Calculated properties

Crystal	Space group	System	Method	Remark	Total-energy difference E − E(ordered I4mm) [meV per atom]
Co1 O4 Sr1 Y1	Cmcm	Amm2 order with 78% unlike pairs	r2SCAN	doubtful: it includes the strain energy of another functional's geometry	33.97